First-principles data

Cd4HgZn3Se8 in Cm | HSE | calculated widest gap in the density of states around E_F: 1.352 eV | calculated ε(lowest unoccupied) − ε(highest occupied): 1.352 eV